{"formula": "H_i near the interfaces of HfO2 with a SiO2 interlayer on Si(001)", "case": "interface 1: SiO2/top Si(001) face, depth into amorphous SiO2: 1.4 Å, bonded neighbors: 2 Si (charge +1), 1 Si (charge -1)", "xc": "HSE06 hybrid DFT", "remark": "one site in one model; its rebonding leaves an atom further out short of a bond", "net spin moment, q = 0 [μB]": 1, "shortest bond length of the H atom, to Si, charge state 0 [Å]": 1.488, "Q(H) from IAO analysis, charge state 0 [e]": -0.16, "max. Hirshfeld spin per atom (Si, q = 0) [μB]": 0.50}
{"formula": "TS of the ligand exchange RhCl3(g) + In(CH3)3(g) → Rh(CH3)Cl2(g) + In(CH3)2Cl(g)", "case": "on the singlet surface", "xc": "ωB97X-D3(BJ)", "forming In–Cl bond length [Å]": 2.52, "forming-bond In-Cl Mayer BO": 0.42}
{"formula": "GaAs", "case": "Fe_i defect, charge +2, spin 2, about C3v symmetry, nucleus: Ga with 4 As at 2.43 to 2.52 Å and 1 Fe at 3.00 Å, 3.0 Å from the atom with the most spin, mean of 3 alike", "xc": "HSE06 hybrid DFT", "remark": "the isotropic part lacks core polarization", "isotropic hf interaction constant a of ⁶⁹Ga [MHz]": 4.73, "axial hyperfine coupling constant b of ⁶⁹Ga (with A∥ = a + 2b) [MHz]": 0.21}
{"formula": "NF3 on alpha-cristobalite SiO2(101) bearing 4.9 surface F per nm²", "case": "non-dissociative adsorption, θ = 0.61 nm⁻²", "xc": "r²SCAN+rVV10", "remark": "not checked against measurements", "adsorption energy (negative if bound) [eV]": -0.24}
{"formula": "cubic BN", "case": "Fe_B defect, total magnetization (μB): 4 for q = +1, 5 for q = 0, metastable minimum for q = +1", "xc": "r2SCAN meta-GGA", "remark": "a lower electronic state was found; such values missed their lab check", "FWHM at 0 K of the luminescence from electron capture by a centre of charge +1 [eV]": 0.54}
{"formula": "amorphous GaZnO_x (Ga/Zn = 5/1)", "case": "O atom (neighbours Ga at 1.85 Å (which has 4 O), Ga at 1.87 Å (4 O), Zn at 2.00 Å (4 O); 2.5 Å from the defect) at an O vacancy holding one H (charge +1; as H on metal; the missing O was bonded to 2 Ga and 1 Zn; nearest metals Ga at 1.7 Å, Zn at 2.0 Å, Ga at 2.5 Å, Ga at 2.8 Å and Ga at 3.2 Å)", "xc": "HSE06 ΔSCF on r²SCAN geometries", "remark": "not checked against measurements; a learned potential made the glass; without the cell's charged background, about 0.2 eV higher per unit of positive charge", "oxygen 1s core-level binding energy minus its mean value in the film without defects [eV]": 0.42}
{"formula": "amorphous indium gallium zinc oxide with an atomic ratio of In:Ga:Zn = 1:2:1", "case": "O atom (neighbours Ga at 1.81 Å (which has 4 O), In at 2.07 Å (4 O), In at 2.42 Å (6 O); 2.03 Å from the defect) at an O vacancy (charge +2; the missing O was bonded to 1 In and 2 Ga; nearest metals Ga at 2.0 Å, In at 2.4 Å, Ga at 3.0 Å, Ga at 3.1 Å and Ga at 3.2 Å)", "xc": "r²SCAN ΔSCF", "remark": "not checked against measurements; a learned potential made the glass; without the cell's charged background, about 0.2 eV higher per unit of positive charge", "oxygen 1s core-level binding energy minus its mean value in the film without defects [eV]": -0.29}
{"formula": "hexagonal TaN", "sg": "P-6m2", "case": "interstitial Br diffusion, kick-out ground state Br_N, highest-energy saddle point along [001], nearest neighbours of Br: 3 N, 6 Ta", "xc": "r2SCAN meta-GGA", "remark": "rough, from a coarse k-mesh", "relaxation volume ΔV_rel [Å³]": 26.0}
{"formula": "alpha-Al2O3", "case": "Nb_Al defect, charge +1, spin 1/2, about C1 symmetry, nucleus: O with 3 Al at 1.84 to 2.01 Å and 1 Nb at 1.99 Å, 1.99 Å from the atom with the most spin", "xc": "r²SCAN on HSE06 geometries", "remark": "in a test radical the isotropic part was over 25% off the all-electron value", "¹⁷O hyperfine coupling (Axx + Ayy + Azz)/3 [MHz]": -6.60, "A_dip(¹⁷O) (A∥ = A_iso + 2A_dip) [MHz]": -7.46}
{"formula": "hafnon (HfSiO4)", "case": "(V_O + Ti_Hf) complex, charge +1, spin 1/2, about Cs symmetry, nucleus: Si with 4 O at 1.63 to 1.65 Å, 3.56 Å from the atom with the most spin", "xc": "HSE06 hybrid DFT", "remark": "the isotropic part lacks core polarization", "²⁹Si HFC Axx (principal value of smallest magnitude) [MHz]": -5.87, "middle principal silicon-29 HFC value by magnitude [MHz]": -5.95, "largest-magnitude principal component of A(²⁹Si) [MHz]": -7.76}
{"formula": "bilayer of GaSe-type Ga2SSe (S-Ga-Ga-Se from the bottom) on ZrS2 in AbC AbbA stacking", "case": "site order bottom to top, uppercase = anion, coherently strained layers", "xc": "HSE06 on r²SCAN+rVV10 geometries", "remark": "not checked against measurements", "calculated Eg [eV]": 1.43}
{"formula": "Si2N2O", "sg": "Cmc21", "case": "C on N's site next to a vacancy of O, in its lowest form at each charge", "xc": "DD-r²SCAN", "remark": "the supercell may bias an open shell's anisotropy; not checked against measurements", "slope of the defect formation energy versus biaxial strain in the (001) plane (tensile positive) for charge state 0 [meV/%]": 174, "∂E_form/∂ε for [100] uniaxial loading with free lateral relaxation, tensile strain positive, charge 0 [meV/%]": 153}
{"formula": "CH3N(CH2)CHC(CH2)O surface species on NiSi(010) with Ni and Si in the outermost layer (axis lengths b < a < c)", "xc": "rev-vdW-DF2", "net atoms-in-molecules (AIM) charge of the adsorbate [e]": -1.74, "Δφ on adsorption at 1.16 nm² per adsorbate [eV]": -0.77, "highest harmonic wavenumber of the adsorbate [cm^-1]": 3089}
{"formula": "C", "sg": "Fd-3m", "case": "Si on C's site next to interstitial C, in its lowest form at each charge", "xc": "DD-r²SCAN", "P_min (q = +1, EF at VBM), lowest principal value of the elastic dipole tensor Pij (P > 0 for expansion) [eV]": 37.3, "middle principal elastic dipole moment at charge +1, Fermi level at VBM (sign convention: positive expands the crystal) [eV]": 47.4, "largest principal elastic dipole component, q = +1, Fermi level referenced to and set at the VBM (positive sign for lattice dilation) [eV]": 83.9}
{"formula": "bare GaN(10-10)", "case": "ordered monolayer of the carboxylic acid C19H38O2 (R-COOH → RCOO* + H*, R = octadecyl, H* on a surface anion), 3.04 molecules per nm², 1 per cell", "xc": "rev-vdW-DF2", "remark": "this kind of calculation missed its lab check; such tilts were far too large", "tail tilt angle θ from the surface normal [°]": 57}
{"formula": "RuAl", "sg": "Pm-3m", "case": "C-N pair (interstitial C and interstitial N), CsCl type structure, 108-site supercell", "xc": "PBEsol on rescaled r²SCAN geometries", "remark": "not checked against measurements", "maximum binding energy among the configurations examined (attraction positive) [eV]": 0.000}